First-principles data

With HSE, we obtain for GeRh4TiZn2 (I4mm) (remark: doubtful: it includes the strain energy of another functional's geometry) a relative energy vs. the P4/mmm ordering with 100% heteroatomic pairs of -13.79 meV atom⁻¹.